First-principles data

At the r2SCAN level, ZrGe<sub>2</sub>O<sub>6</sub> (#60) shows a static dielectric constant of 16.4.
At the HSE06 level, Sr<sub>2</sub>Pb<sub>3</sub>O<sub>8</sub> (#12) shows a calculated minimum direct energy gap of 2.65 eV and a calculated energy gap including spin-orbit interaction of 2.45 eV.
At the r2SCAN level, the (110) surface of Ga2GeS (I-42d) shows an ionization potential (IP) of 5.13 eV.
At the PBE0 level, Na<sub>3</sub>Sr<sub>2</sub>SbO<sub>6</sub> (#70) shows a ΔH<sub>f</sub> of -2.06 eV/atom.